First-principles data

At the PBEsol+SOC level, NiWS4 (No. 13) shows a density of states within about 0.4 eV of the Fermi level of 0.608 states/eV per atom.
According to r²SCAN, Zr4Mo4Al3Ga (Amm2) (+2.4% biaxial strain in the (001) plane, other dimensions held) has a density of states within about 0.4 eV of the Fermi level of 0.533 states/eV per atom and a mean in-plane stress, positive in tension of 7.694 GPa.
At the HSE level, ScBN2 (No. 10) shows a density of states within about 0.4 eV of the Fermi level of 0.084 states/eV per atom.
According to TM, Hf2Sn (No. 69) has a density of states within about 0.4 eV of the Fermi level of 0.599 states/eV per atom.
According to optB86b-vdW, PtNi2Si (No. 140) has a density of states within about 0.4 eV of the Fermi level of 0.559 states/eV per atom.
At the TM level, Ru3PtCu2Al6 (No. 107) shows a density of states within about 0.4 eV of the Fermi level of 0.306 states/eV per atom.
At the DFT-LDA level, WReSSe3 (No. 31) shows a density of states within about 0.4 eV of the Fermi level of 0.377 states/eV per atom.
At the LDA (VWN) level, In2TaAlB8 (P6/mmm) shows a density of states within about 0.4 eV of the Fermi level of 0.274 states/eV per atom.